Within DFT (PBEsol), MgTiPtCu (F-43m) is found to have a c44 of 85.69 GPa, a polarization-averaged intraband plasma energy of 3.919 eV, a (ρλ)_avg over directions of 10.76 10⁻¹⁶ Ω m², a Poisson's ratio from the Hill-averaged bulk and shear moduli of 0.340, a longitudinal wave speed cL in a polycrystal of 4.787 km/s and an isotropic aggregate VS of 2.355 km/s.
ZnPdAu6 (I4/mmm) was studied in PET-MAD-S 1.6 (machine-learned potential), where its c44 equals 29.70 GPa, its Poisson's ratio from the Hill-averaged bulk and shear moduli equals 0.405, its longitudinal wave speed cL in a polycrystal equals 3.018 km/s, its isotropic aggregate VS equals 1.204 km/s and its Debye temperature from elastic wave velocities equals 158.3 K.
Within DFT (PBEsol), Mg2AuCu (Fm-3m) is found to have a c44 of 64.63 GPa, a polarization-averaged intraband plasma energy of 8.272 eV, a (ρλ)_avg over directions of 9.028 10⁻¹⁶ Ω m² and a Poisson's ratio from the Hill-averaged bulk and shear moduli of 0.332.
MgZn5Te6 (P3m1) was studied in PET-OMat-S (machine-learned potential), where its c44 equals 15.20 GPa, its Poisson's ratio from the Hill-averaged bulk and shear moduli equals 0.301, its longitudinal wave speed cL in a polycrystal equals 3.576 km/s, its isotropic aggregate VS equals 1.909 km/s and its Debye temperature from elastic wave velocities equals 203.5 K.
InBNP (P3m1) was studied in PET-OMAD-S (machine-learned potential), where its c44 equals 41.79 GPa, its Poisson's ratio from the Hill-averaged bulk and shear moduli equals 0.287, its longitudinal wave speed cL in a polycrystal equals 6.511 km/s, its isotropic aggregate VS equals 3.558 km/s and its Debye temperature from elastic wave velocities equals 493.2 K.
Within PET-MAD-S 1.6 (machine-learned potential), Ca4Se3Te (I4/mmm) is found to have a c44 of 26.81 GPa, a Poisson's ratio from the Hill-averaged bulk and shear moduli of 0.221, a longitudinal wave speed cL in a polycrystal of 4.822 km/s, an isotropic aggregate VS of 2.886 km/s and a Debye temperature from elastic wave velocities of 313.7 K.
MoAl4 (I4/m) was studied in MACE-MPA-0 (machine-learned potential) (remark: doubtful: the cell is unstable against strain in DFT), where its c44 equals 112.0 GPa, its Poisson's ratio from the Hill-averaged bulk and shear moduli equals 0.263, its longitudinal wave speed cL in a polycrystal equals 7.598 km/s, its isotropic aggregate VS equals 4.310 km/s and its Debye temperature from elastic wave velocities equals 581.2 K.
Ga2AlAsSb2 (P3m1) was studied in HSE06 hybrid DFT, where its c44 equals 32.44 GPa, its Poisson's ratio from the Hill-averaged bulk and shear moduli equals 0.243, its calculated Vickers hardness (empirical relation) equals 5.487 GPa, its longitudinal wave speed cL in a polycrystal equals 4.646 km/s, its isotropic aggregate VS equals 2.708 km/s and its Debye temperature from elastic wave velocities equals 297.8 K.
CaZrO3 (R-3) was studied in rigid-ion Morse (force field), where its c44 equals 62.77 GPa, its Poisson's ratio from the Hill-averaged bulk and shear moduli equals 0.312, its longitudinal wave speed cL in a polycrystal equals 7.228 km/s, its isotropic aggregate VS equals 3.775 km/s and its Debye temperature from elastic wave velocities equals 522.7 K.
Pb6SnSe7 (I4/mmm) was studied in SevenNet-0 (machine-learned potential), where its c44 equals 9.45 GPa, its Poisson's ratio from the Hill-averaged bulk and shear moduli equals 0.306, its longitudinal wave speed cL in a polycrystal equals 2.927 km/s, its isotropic aggregate VS equals 1.548 km/s and its Debye temperature from elastic wave velocities equals 166.2 K.
chalcopyrite MgSnP2 was studied in PET-OMAD-S (machine-learned potential), where its c44 equals 36.63 GPa, its Poisson's ratio from the Hill-averaged bulk and shear moduli equals 0.307, its longitudinal wave speed cL in a polycrystal equals 5.192 km/s, its isotropic aggregate VS equals 2.739 km/s and its Debye temperature from elastic wave velocities equals 312.5 K.
LiZn2AlO4 (I-42m) was studied in MACE-MPA-0 (machine-learned potential), where its c44 equals 83.15 GPa, its Poisson's ratio from the Hill-averaged bulk and shear moduli equals 0.310, its longitudinal wave speed cL in a polycrystal equals 6.602 km/s, its isotropic aggregate VS equals 3.465 km/s and its Debye temperature from elastic wave velocities equals 511.9 K.